{"compound": "PdCoO2(01-12) on Sr2Ta2O7(010)", "method": "r2SCAN+rVV10", "shortest interatomic distance across the interface [Å]": 1.95, "interface dipole (ID) [eV]": 1.91}
{"compound": "Al in place of Ge at the interface of GeO2 on Ge(111)", "system": "1.79×10¹⁴ per cm²", "method": "HSE06", "remark": "a nearly equal site gives another shift; an idealized interface; this method failed its lab check", "ΔE_seg (bulk Ge → interface) [eV]": -2.85}
{"compound": "Ta2C(0001) on ε-GaSe(0001)", "method": "r2SCAN+rVV10", "shortest interatomic distance across the interface [Å]": 2.57, "interface dipole (ID) [eV]": 0.00}
{"compound": "TiPdGe on Cd2SeTe(001)", "method": "r2SCAN with HSE06 band edges", "remark": "this method failed its lab check", "electron barrier height [eV]": 0.00, "hole barrier height [eV]": 1.10}
{"compound": "AlGaAs2(100) [zincblende (110)]/InGaAs2(112) [zincblende (110)] interface, fit 3", "method": "r2SCAN+rVV10 with dielectric-dependent hybrid r2SCAN band edges", "remark": "not checked against measurements", "valence band offset of the film with respect to the substrate [eV]": -0.45, "conduction band offset of the film with respect to the substrate [eV]": 0.82}
{"compound": "TaB on β-Ga2O3(100)", "method": "r²SCAN", "energy per unit interface area [J/m²]": 1.23}
{"compound": "OsB2 deposited on Ge(110)", "method": "r²SCAN", "energy per unit interface area [J/m²]": 1.39}
{"compound": "WSi2(101) on TaRuSb(110)", "method": "r2SCAN+rVV10", "remark": "this method failed a lab check: work of separation", "work of separation W_sep [J/m²]": 3.28}
{"compound": "HfPdSn(100)/PbClF(001) interface", "method": "r2SCAN+rVV10 with HSE06 band edges", "valence band offset of the film with respect to the substrate [eV]": 3.05}
{"compound": "Y2SiO5(11-1) on Pd(111)", "method": "r2SCAN+rVV10", "remark": "this method missed its lab check", "out-of-plane electronic dielectric constant of the film": 3.34}
{"compound": "ZrSiTe/monolayer antimonene", "method": "r2SCAN+rVV10 with HSE06 band edges", "remark": "this method failed a lab check: a barrier's change between two contacts, against spectra", "electron barrier height [eV]": 1.421, "hole barrier height [eV]": 0.048}
{"compound": "amorphous Si0.6Al0.4O0.72N0.72 on a GaAs substrate", "method": "dielectric-dependent PBE0", "remark": "a learned potential made the glass; this method failed its lab check", "computed insulator band gap [eV]": 5.836}
{"compound": "amorphous Al0.5La0.5O0.91N0.39 on GaN", "method": "dielectric-dependent PBE0", "remark": "a learned potential made the glass", "computed insulator band gap [eV]": 4.230}
{"compound": "Tl(0001)/monolayer MoSe2", "method": "r2SCAN+rVV10", "unrelaxed interfacial cleavage energy [J/m²]": 0.476, "height of the monolayer above the substrate surface [Å]": 3.167, "contact work function [eV]": 3.520, "ΔE_vac on adding the sheet [eV]": 0.642}
{"compound": "NbB2 deposited on BeTe(001)", "method": "r2SCAN with HSE06 band edges", "remark": "this method failed a lab check: a barrier's change between two contacts on one III–V crystal; this method failed a lab check: a barrier's change between two nitrides or other such compounds on Si or Ge", "electron barrier height [eV]": 1.82, "hole barrier height [eV]": 0.59}
{"compound": "Nb5Se4(100) on Ca3GeO(121)", "method": "r2SCAN+rVV10", "shortest interatomic distance across the interface [Å]": 3.01, "interface dipole (ID) [eV]": 1.85}
{"compound": "LaB6 deposited on c-BN(110)", "method": "r2SCAN with HSE06 band edges", "remark": "this method failed its lab check", "electron barrier height [eV]": 1.98, "hole barrier height [eV]": 3.80}
{"compound": "amorphous HfZnO3 on a GaN substrate", "method": "r²SCAN", "remark": "a learned potential made the glass", "insulator density [g/cm^3]": 7.639, "high-frequency dielectric constant of the insulator": 3.989}
{"compound": "AuIn2 deposited on AlN(000-1)", "method": "r²SCAN", "energy per unit interface area [J/m²]": 2.12}
{"compound": "InSb(110) on MgAl2O4(110)", "method": "r2SCAN+rVV10", "work of separation W_sep [J/m²]": 0.54, "shortest interatomic distance across the interface [Å]": 2.17, "interface dipole (ID) [eV]": 0.09}
{"compound": "crystalline Nb3MoN4/amorphous ZrO2, with 2 interfacial O atoms per nm²", "method": "r²SCAN", "remark": "a learned potential made the glass; this method failed its lab check", "effective gate work function φm,eff [eV]": 4.227}
{"compound": "KAuO2(010)/cubic CdS(100) interface", "method": "r2SCAN+rVV10 with HSE06 band edges", "valence band offset of the film with respect to the substrate [eV]": -0.45, "conduction band offset of the film with respect to the substrate [eV]": 0.34}
{"compound": "TiZn3 on 4H-SiC(0001)", "method": "r2SCAN with HSE06 band edges", "remark": "this method failed its lab check", "electron barrier height [eV]": 1.17, "hole barrier height [eV]": 1.96}
{"compound": "amorphous Ta0.9Nb0.1O2.5 on a Si substrate", "method": "r2SCAN with hybrid band edges", "remark": "a learned potential made the glass; this method failed its lab check", "conduction band discontinuity (insulator relative to the semiconductor) [eV]": 0.449, "valence band discontinuity (hole barrier) [eV]": 3.884}
{"compound": "crystalline TaW/amorphous Al2O3, with 4.5 interfacial O atoms per nm²", "method": "r²SCAN", "remark": "a learned potential made the glass; this method failed its lab check", "effective gate work function φm,eff [eV]": 4.056}
{"compound": "PbTiO3/SrSnO3 heterostructure, (001) orientation, at the in-plane lattice constant of PbTiO3", "method": "a dielectric-dependent hybrid with spin–orbit coupling", "remark": "this method failed a lab check: barrier for electrons", "conduction band offset of the second layer with respect to the first layer [eV]": 0.307}
{"compound": "VIr3(110) contact to rhombohedral GeTe(11-20)", "method": "r2SCAN+rVV10 with HSE06 band edges", "remark": "this method failed a lab check: a barrier's change between two metals on one substrate", "electron barrier height [eV]": 0.79}
{"compound": "MgTe(10-10) on ferroelectric orthorhombic HfO2(100)", "method": "r2SCAN+rVV10", "work of separation W_sep [J/m²]": 0.73, "shortest interatomic distance across the interface [Å]": 2.01, "interface dipole (ID) [eV]": 0.77}
{"compound": "HfPdSn(110)/trigonal Si3N4(10-10) interface", "method": "r2SCAN+rVV10 with HSE06 band edges", "valence band offset of the film with respect to the substrate [eV]": 1.74, "conduction band offset of the film with respect to the substrate [eV]": -3.82}
{"compound": "AlInP2(100) [zincblende (110)]/AlF3(10-14) interface", "method": "r2SCAN+rVV10 with HSE06 band edges", "valence band offset of the film with respect to the substrate [eV]": 6.63, "conduction band offset of the film with respect to the substrate [eV]": -1.93}
{"compound": "Y3Co/amorphous SiO2", "method": "r2SCAN with HSE06 band edges", "remark": "a learned potential made the glass; doubtful", "hole barrier height [eV]": 6.027}
{"compound": "NbPd3(112) on rhombohedral CuAlO2(11-20)", "method": "r2SCAN+rVV10", "remark": "this method failed a lab check: work of separation", "work of separation W_sep [J/m²]": 1.80}